Calculated properties

DFT-PBEsol predicts that Lu1 Mg1 N1 O1 (P4/mmm, #123) has a direction-averaged hole mass m_h (harmonic mean) of 0.234 m₀, a Voigt–Reuss–Hill shear modulus of 130.3 GPa, a VRH-averaged elastic modulus E of 310.3 GPa, a second-order elastic constant C11 of 325.6 GPa and a second-order elastic constant C12 of 65.77 GPa.

DFT-PBEsol gives AuAg (R-3m) a volume per atom of 16.8 Å^3/atom.